DFT results

| Compound | Symmetry | Functional | Remark | Result |
|---|---|---|---|---|
| Th$_{2}$H$_{2}$TeS$_{2}$ | R$\bar{3}$m, no. 166 | r²SCAN+rVV10 | - | electron mass m* in the basal (ab) plane 2.3 m₀; m$_{e}$*[001] 3.1 m₀ |
| La$_{4}$RuZn$_{3}$ | I4/mmm, no. 139 | r²SCAN | - | ΔH$_{f}$ -0.29 eV/atom |
| KZrCl14 | P1 | r²SCAN+rVV10 | - | CB effective mass m$_{n}$* within the layers 28 m₀; m$_{e}$* (DOS) 9.6 m₀; effective density of states at the conduction band edge at room temperature 7.5e+20 per cm³; energy distance to the next-lowest conduction band with the same spin orientation 2.18 eV; energy of the opposite-spin conduction band minimum above the CBM 2.24 eV; effective mass of a hole (m*$_{h}$) 6.9 m₀ |
| CaLaSi$_{2}$ | Pmc2$_{1}$, no. 26 | r²SCAN | metallic, and in good metals electrons carry most of the heat | electronic thermal conductivity LσT at room temperature (Wiedemann–Franz) 7.1 W/(m K); bulk modulus divided by modulus of rigidity 1.47; longitudinal wave speed c$_{L}$ 5.58 km/s; transverse sound velocity 3.33 km/s; v$_{m}$ 3.69 km/s; T$_{D}$ 377 K; amorphous limit of the lattice thermal conductivity 0.80 W/(m K) |